First-principles data

Calculations on the initial uptake of tetrakis(dimethylamido)titanium after the inhibitor bis(dimethylamino)dimethylsilane (100 Pa; a full layer wherever it stays) on adsorbate-free Ru(0001) against non-crystalline Si3N4 with 4.3 NH2 and 4.3 NH per square nanometre (precursor pressure of 10 Pa) with transition-state theory on r2SCAN+rVV10 (no better than guessing on published processes) (remark: this method missed its lab check on sticking probabilities; first steps on ideal surfaces, not a film's selectivity; one patch of a glass that a learned potential made; the slab has a lower form; this approach missed its lab check on selectivity; uptake on Ru(0001) may be too high) yield a log10 of the Ru(0001)/Si3N4 uptake rate ratio at 150 °C of -12.6, a log10 of the Ru(0001)/Si3N4 uptake rate ratio at 250 °C of -10.7 and a log10 of the Ru(0001)/Si3N4 uptake rate ratio at 350 °C of -9.4.